aluminum telluride (Al2Te3) (space group Imm2); r2SCAN+rVV10; K_0: 29 GPa
Hf2TaRe3 (space group P4332); r²SCAN; K_0: 246 GPa
LuHfPt2SnBi (space group P-4m2); r²SCAN; K_0: 123 GPa
ZrTi2O (space group Cmmm), spin-orbit: if heavy; linear response in r2SCAN; electron-phonon coupling parameter λ_el-ph: 0.33
ZnSb2 (space group I4122); r2SCAN+rVV10; shear modulus G: 22 GPa; E: 56 GPa
antimony telluroiodide (SbTeI) (space group R-3), temperature: 600, bands: hse06, doping: 21; Boltzmann transport at a constant relaxation time (r2SCAN's bands fitted to HSE06's, with spin-orbit coupling); thermopower at 600 K for hole doping of 10²¹ cm⁻³ within the constant scattering time approximation: 74 μV K⁻¹; conductivity mass for p-type doping of 10²¹ cm⁻³ at 600 K: 1.77 mₑ; N_v*K* at 600 K for a hole density of 10²¹ cm⁻³: 0.6; maximum p-type power factor at 600 K (τ = 10 fs): 15.8 μW/(cm K²); maximum p-type power factor along the best axis at 600 K (τ = 10 fs): 31.4 μW/(cm K²); ratio of the maximum p-type power factor along the best axis to the worst-axis power factor at the same carrier concentration and 600 K: 4.0
Re2Os3Ag (space group P-6m2); Meep, on r2SCAN+rVV10; contrast for dense lines and spaces on the mask: 91.4 %; best focus (BF) difference between two pitches on the photomask: 11.2 nm
Fe5RhO9 (space group P3c1); Meep, on r2SCAN with the gap of HSE06; wire-grid polarizer extinction ratio at 193 nm: 28.3 dB; wire-grid transmittance T at λ = 193 nm: 28 %
delafossite LuAgO2; r²SCAN; K_0: 123 GPa
CuNi4O5 (space group P-1); a learned potential, at 300 K with vibrations, on a structure that the potential relaxed and DFT didn't; finite-temperature volume V at room temperature (MLIP, vibrations included): 9.20 Å³ per atom
MgGa2Te4 (space group I-4); r2SCAN+rVV10; mass per unit volume: 5.01 g/cc; energy above the lowest-energy combination of other phases: -5 meV/atom; atomization energy per atom: 3.13 eV atom⁻¹
YB2C2 (space group Pbam), spin-orbit: if heavy; r²SCAN; logarithmic moment ω_log of the Eliashberg spectral function at the r2SCAN level, after any spin-orbit correction: 41.7 meV; London magnetic penetration depth of the defect-free crystal (r2SCAN plus any SOC correction): 53 nm; clean-limit coherence length (r2SCAN, with any SOC correction): 3061 nm; product λ⟨ω²⟩ of EPC constant and mean square phonon frequency in r2SCAN, with any SOC correction: 1488 meV²
Zn4Si10O23F2 (space group P1); r²SCAN; K_0: 39 GPa
TiNbO2 (space group R-3m); r²SCAN; E_form: -2.5 eV atom⁻¹
NaC6 (space group Pmmm); r²SCAN; mass per unit volume: 2.12 g/cc; energy above the lowest-energy combination of other phases: 32 meV/atom; atomization energy per atom: 6.65 eV atom⁻¹; DOS(E_F): 0.25 per eV per atom
Li2MgGa (space group P4/nmm); r2SCAN, from the optical spectrum; intraband plasma frequency: 6.32 eV
Zr4Ni4GaGe2As (space group R3m), (11-20) face, NM calculation; r²SCAN; WF: 3.9 eV
BaCaSi (space group F-43m), temperature: 300; r2SCAN+rVV10; largest principal value of the r2SCAN BTE lattice thermal conductivity tensor at room temperature: 3.78 W/mK; average lattice thermal conductivity κ_L at room temperature without isotope scattering (Boltzmann transport equation, r2SCAN): 3.80 W/mK; relative weight of four-phonon processes in the scattering of heat-conducting phonons at room temperature from r2SCAN with van der Waals interactions: 17 %; r2SCAN BTE mean free path Λ_50 at 50% thermal conductivity accumulation at room temperature: 81.2 nm; lattice thermal conductivity along the a axis at room temperature from the Boltzmann transport equation with r2SCAN: 3.78 W/mK; lattice thermal conductivity along the b axis at room temperature (BTE, r2SCAN): 3.78 W/mK
CaNiCo2O6 (space group P63/m); r²SCAN; mass per unit volume: 4.66 g/cc; energy above the lowest-energy combination of other phases: 12 meV/atom; atomization energy per atom: 5.01 eV atom⁻¹
SrCu2Ga8 (space group I4/mmm), (116) surface; r²SCAN; WF: 4.2 eV
WP6F18 (space group R-3); r2SCAN+rVV10; total magnetic moment per atom: 0.0 μB/atom
BaAgCuSiSe4 (space group Cc); r²SCAN; mass per unit volume: 5.23 g/cc; energy above the lowest-energy combination of other phases: 11 meV/atom; atomization energy per atom: 3.87 eV atom⁻¹
NdB2C (space group R-3m); r²SCAN; volume: 12 Å³ per atom
lanthanum dititanate (La2Ti2O7) (space group P21), temperature: 300; HSE06; κ_L along the highest-κ_L direction (BTE, HSE06, 300 K): 2.32 W/mK; orientation-averaged phonon thermal conductivity at room temperature excluding phonon-isotope scattering (BTE with the HSE06 hybrid functional): 1.80 W/mK; four-phonon scattering fraction for heat-carrying phonons at room temperature (BTE, HSE06): 11.4 %; phonon MFP at 50% of cumulative κ_L at room temperature from the HSE06 Boltzmann transport equation: 7.9 nm; lattice thermal conductivity along the a axis at room temperature from the Boltzmann transport equation with HSE06: 2.32 W/mK; lattice thermal conductivity along the b axis at room temperature from the Boltzmann transport equation with HSE06: 1.99 W/mK